Q: What does WC give for rhombohedral ordered AlAs0.2Sb0.8 (R3m)?
A: The cell volume per atom is 28.3 Å3/atom.

Task: estimate the rev-vdW-DF2 result for monoclinic Mo1 Pt1 Se4 (C2/m).
Answer: cell volume per atom 21.1 Å3/atom

Q: What does LDA give for Al3NPAs (P3m1) (+2% biaxial strain in the (0001) plane)?
A: The cell volume per atom is 17.7 Å3/atom.

Q: What does MACE-MPA-0 (machine-learned potential) give for monoclinic C1 Hf2 N1 Ti2 (Pm)?
A: The cell volume per atom is 14.3 Å3/atom.

Task: estimate the PET-OMAD-S+D3(BJ) (machine-learned potential) result for GeSi2O6 (C222) (+3% uniaxial strain along [001]).
Answer: cell volume per atom 14.6 Å3/atom

Q: What does r2SCAN give for hexagonal As1 Ca4 O3 Rb1 (P-6m2) (-0.8% uniaxial strain parallel to [0001])?
A: The cell volume per atom is 24.3 Å3/atom.

Q: What does WC give for hexagonal C1 Sn1 (P6_3mc) (-3% uniaxial strain parallel to [1-100])?
A: The cell volume per atom is 16.1 Å3/atom.

Task: estimate the PBEsol result for orthorhombic As4 B2 Ba3 (P2_12_12_1) (+2% isotropic strain within the (010) plane).
Answer: cell volume per atom 30.9 Å3/atom